Computed values

crystal  case  functional  remark  +2/0 CTL relative to the GaN VBM [eV]
O on N's site with added H near the interface of Al2O3 on GaN(0001)  6.2 Å into the GaN from interface 2, the N face, (000-1), of GaN against Al2O3  TASK  one site in one model; the passivant doesn't stay bonded at the defect; the same calculation in HSE06 missed its lab check  1.80